Within r2SCAN meta-GGA, tetragonal DyYV2O8 (space group I-4, No. 82) (same cell size and shape as YInV2O8) is found to have a theoretical band gap of 0.00 eV.

Within GW (G0W0@PBE), trigonal GaAl2Sb3 (space group P3m1, No. 156) is found to have a theoretical band gap of 1.01 eV.

Within HSE06 hybrid DFT, VTe (space group Cmcm) is found to have a theoretical band gap of 0.35 eV.

Within DFT (PBE), trigonal Ga3AlN3P (space group P3m1, No. 156) (+1.5% biaxial (0001) strain at constant perpendicular cell length) is found to have a theoretical band gap of 0.00 eV.

Within optB88-vdW, a 2D sheet of ordered MoSe0.5Te1.5 (uniaxial strain of +0.5% in the sheet plane, transverse to the shortest primitive vector) is found to have a theoretical band gap of 1.23 eV.

Within HSE06@PBE, tetragonal BaAl2ZrS6 (space group I-42m, No. 121) is found to have a theoretical band gap of 1.42 eV.

hexagonal Zn4InAlO7 (space group P63/mmc, No. 194) was studied in DFT (PBE), where its theoretical band gap equals 1.23 eV.

Within r2SCAN meta-GGA, HfGe2SiO8 (space group Cmmm) is found to have a theoretical band gap of 3.00 eV.

Within PBE+D3(BJ), trigonal Sn3S5Se (space group P3m1, No. 156) (under uniaxial strain of +2% in the [11-20] direction, other dimensions fixed) is found to have a theoretical band gap of 0.72 eV.

WMo3Te8 (space group Pmm2) (+0.8% biaxial strain in the (010) plane) was studied in HSE06@PBE, where its theoretical band gap equals 1.08 eV.

Within r2SCAN meta-GGA, cubic TaCd3 (space group Pm-3m, No. 221) is found to have a theoretical band gap of 0.00 eV.

orthorhombic VTi3Si4 (space group Pmmm, No. 47) (+0.5% (001) biaxial strain) was studied in DFT (PBE), where its theoretical band gap equals 0.00 eV.